{"formula": "C6H16N6O6", "sg": "P21/c, monoclinic", "xc": "r²SCAN+rVV10", "m*_DOS (electrons) [m_0]": 9.2, "Nc at room temperature [cm⁻³]": 6.9e+20, "energy difference between the first and second conduction bands [eV]": 0.00, "hole effective mass mh* [m_0]": 37, "density of states effective mass of holes [m_0]": 20, "hole effective density of states (Nv) at room temperature [cm⁻³]": 2.3e+21}
{"formula": "Ca2MnNpO6", "sg": "R-3", "xc": "r²SCAN+U", "mh (∥ ab) [m_0]": 3.6, "mh* (∥ c) [m_0]": 1.5}
{"formula": "HfAl2Si", "sg": "Cmcm, orthorhombic", "xc": "r2SCAN meta-GGA", "interband contribution to ε2 at 0.5 eV": 16, "interband contribution to ε2 at 0.75 eV": 23, "interband contribution to ε2 at 1 eV": 36, "interband contribution to ε2 at 1.25 eV": 41, "interband contribution to ε2 at 1.5 eV": 48, "interband contribution to ε2 at 2 eV": 37}
{"formula": "Hf2Fe5B4", "sg": "Fmmm, orthorhombic", "xc": "r2SCAN meta-GGA", "ρλ along the worst axis [×10⁻¹⁶ Ω m²]": 23.3, "charge-current spin polarization Pj [%]": -21}